α-cristobalite SiO2(101) with 4.9 F per nm², then modified (added HF: 0.6 per nm²), recoil ejection of H from the surface, kick along the outward normal to the H atom, which has 1 H-O bond to the surface and is outermost, 1.63 nm² cell at 0 K / r2SCAN / length of its H-O bond to the surface (before the kick): 0.96 Å / Bader charge of the kicked H (before the kick): 0.67 e / mean Bader charge of the O bonded to it (before the kick): -1.44 e